First-principles data

According to LAK ΔSCF on r2SCAN geometries, an O atom (neighbours Ga at 1.92 Å (which has 4 O), Zn at 1.96 Å (4 O), Zn at 2.07 Å (4 O), Zn at 2.08 Å (4 O); 2.9 Å from the defect) at an O vacancy (charge +2; the missing O was bonded to 2 In and 2 Zn; nearest metals In at 2.4 Å, Zn at 2.4 Å, In at 2.4 Å, Zn at 2.5 Å and Zn at 3.2 Å) in amorphous InGaZnO4 (cooled at 270 K/ps) (remark: not checked against measurements; a learned potential made the glass; without the cell's charged background, about 0.2 eV higher per unit of positive charge) has a ΔBE(O 1s) relative to the O mean in the defect-free film of 0.87 eV. According to rev-vdW-DF2, AlH(acac) adsorbed on Al/Rh-terminated RhAl(110) (acac: acetylacetonate) has a shortest Al-Rh distance (adsorbate Al, surface Rh) of 2.44 Å, a nearest-neighbor distance from adsorbate Al to surface Al of 2.94 Å, a shortest H-Rh distance (adsorbate H, surface Rh) of 1.67 Å, a longest carbon-carbon bond length in the adsorbate of 1.49 Å, a d(Al–O) in the adsorbate of 1.83 Å and a d(C–O) in the adsorbate of 1.30 Å. According to r2SCAN-D4//ωB97X-D3(BJ), gaseous [InF3]2 (name: indium trifluoride dimer) (remark: not checked against measurements) has a vertical ionisation energy (VIE) of 12.43 eV, an adiabatic IP (cation undergoes rearrangement) of 11.60 eV, an electron affinity (vertical) of 2.08 eV, an adiabatic electron affinity EA_ad (anion undergoes rearrangement) of 3.17 eV and a vertical detachment energy (VDE) of the structurally rearranged anion of 4.82 eV. According to ωB97M-V/SMD//B3LYP-D4 with no outer waters, [Si(C₆H₅O₃)(OH)₃]⁰(aq) (tetrahedral, singlet, ligand bound by 1 phenolic O; ligand, in any protonation state: maltolate) has a Wiberg bond order from Si to the ligand's phenolic O of 0.66, a smallest Si–O(hydroxide) Wiberg bond index (WBI) of 0.74 and a maximum silicon–hydroxide bond order (Wiberg) of 0.75. At the DD-RSH-CAM level, interstitial Pd in cubic Y2O3 [Ia-3] (remark: a lower state may be missing; this method missed its lab check on levels) shows a zero-phonon line (ZPL) for electron capture at q = +2 of 4.02 eV, a lattice relaxation energy for electron capture by the +2 charge state of 1.44 eV, an average phonon energy for electron capture in charge state +2 of 62 meV, a lower bound on the HR factor for electron capture at charge +2 of 23.3, a classical energy barrier to non-radiative electron capture by the defect in charge state +2 of 1.16 eV and a vertical emission energy for radiative electron capture by the +2 state of 2.58 eV. At the ωB97M(2)//PBE0-D3(BJ) level, the gas-phase reaction CH2C(OH)CHCO → CH2CCCO + H2O (remark: not checked against measurements) shows a 298 K enthalpy of reaction of 144.5 kJ/mol. According to HSE06 on r2SCAN geometries, an In atom (bonded to 5 O; 2.12 Å from the defect) at an O vacancy (charge +2; the missing O was bonded to 4 In; nearest metals In at 1.7 Å, In at 2.1 Å, In at 2.3 Å, In at 2.5 Å and Zn at 3.2 Å) in amorphous In-Ga-Zn-O (In:Ga:Zn = 5:1:6) (remark: such values missed their lab check, which had only other elements; a learned potential made the glass; includes a lasting rearrangement of the glass) has a ¹¹⁵In nuclear quadrupole coupling constant (C_Q) of 199 MHz. According to r2SCAN, an In atom (with a share of the trapped electrons; neighbours O at 2.13, 2.14, 2.14 and 2.21 Å; nearest metal Zn at 2.66 Å; 2.18 Å from the defect) at an O vacancy (charge 0; the missing O was bonded to 1 In and 3 Zn; nearest metals Zn at 1.6 Å, Zn at 1.7 Å, In at 2.2 Å, Zn at 2.6 Å and Zn at 3.1 Å) in amorphous ternary oxide containing indium and zinc in a mole ratio of 1 to 5 (remark: a learned potential made the glass) has a change in atomic-sphere s occupancy Δns (same atom, with the defect minus without) of 0.06.